Simulation summary

Compound & Space group & System & Functional & Remark & Result \\
\hline
trigonal Ti₆CoS₂ & P31m, trigonal & neutral v(Ti) defect (11-fold site), 27-atom cell & SOGGA & - & electronic density of states near the Fermi level (within about 0.4 eV) 0.867 states/eV per atom \\
tetragonal BaCa₂Ti₂H₁₄ & I4/mmm, tetragonal & neutral v(H) defect (2-fold site), 38-atom cell, from the pure elements & DFT-LDA & doubtful: it includes the strain energy of another functional's geometry & defect formation energy 1.2 eV \\
TiNiAl₂ & - & film, in (001) orientation,, about 12 Å thick (on the ordered crystal's own axes) & optB86b-vdW & - & WF 4.2 eV \\
triclinic Hg₂B₂₃P₁₀As₁₀Sb₅ & P1, triclinic & close pair & r²SCAN+D3(BJ) & - & pair binding energy (negative = bound) -1.931 eV \\
cubic PuZn₂ & Fd-3m, cubic & - & PET-OMat-S (machine-learned potential) & - & formation energy from the elements -0.2 eV/atom \\
trigonal TaW₄MoN₆ & P3m1, trigonal & neutral v(Ta) defect, 48-atom cell, from the pure elements & HSE & doubtful: it includes the strain energy of another functional's geometry & defect formation energy 0.1 eV \\
monoclinic Sr₂MoAgO₆ & C2/m, monoclinic & - & r²SCAN & - & calculated density 5.751 g/cm³; nearest-neighbor distance averaged over all atoms 2.047 Å; lattice parameter a 10.21 Å; unit cell dimension b 5.562 Å; lattice parameter c 5.648 Å; angle β between the conventional lattice vectors a and c 121.2 ° \\
Sc9ZrAl2 & P4/mmm & Sn substituting for Al, 1 in 4 & r²SCAN & - & electronic density of states near the Fermi level (within about 0.4 eV) 1.277 states/eV per atom \\
HfTe & - & film, in (11-20) orientation,, about 7 Å thick, with Se for the outermost Te & optB86b-vdW & - & electron affinity χ 3.7 eV \\
Sr6RhSb2 & - & (10-10) film, about 8 Å thick (on the ordered crystal's own axes), with Ca for the outermost Sr & HISS+SOC & - & calculated electronic band gap 0.0 eV \\
Hf2VN3 & P-3m1 & (10-10) surface, 10.8 Å film & r²SCAN & doubtful & electronic density of states near the Fermi level (within about 0.2 eV) 0.431 states/eV per atom \\
monoclinic LaY₅As₆ & C2/m, monoclinic & (0 1 0) face, 12.3 Å film & HSE & doubtful: it includes the strain energy of another functional's geometry & surface formation energy 1.4 J m⁻² \\
Sc3NiGa2Al3 & P31m & Hg substituting for Ga, 1 in 6 & PBEsol+DMFT & - & max. long-lived d moment (PM state) 0.000 μB; max. d-shell μ_inst 0.989 μB \\
Mg3S2Se & Immm & - & MS-PBEl & - & formation energy from the elements -1.4 eV/atom \\
rhombohedral Ta₂Ru₃Si₂ & R3m, rhombohedral & Ni(Ru) defect (site 1 of 3), 1 in 12 & vdW-DF2 & doubtful: the moment doesn't fit the electron count, so bands are partly filled on this k-mesh & total spin magnetic moment of the cell 0.901 μB; maximum spin magnetic moment on a single atom 0.166 μB \\
hexagonal SnZnS₂ & P6₃mc, hexagonal & O(S) defect (4-fold site), 6.25% O & r²SCAN+rVV10 & - & lattice parameter a 3.786 Å; lattice parameter c 14.60 Å; average distance from the impurity site to the 4 nearest atoms 2.242 Å; change in average atomic volume -2.698 % \\